Computed values

Within PBEsol ΔSCF on r²SCAN+rVV10 geometries, a C atom (bonded to 3 H and C; one of 3 alike) of intact adsorbed AlEt3 on amorphous SiO2 with 4.1 OH groups/nm² (surface coverage 0.69 nm⁻²) (remark: its lab check passed, but had no case like this; one small patch, and a learned potential made the glass; the surface is metastable, as it has a lower form; at best metastable, as a reacted form is lower) is found to have a core-level C 1s binding energy (from the vacuum level of the adsorbate-free surface, calibrated to one measured line) of 289.61 eV.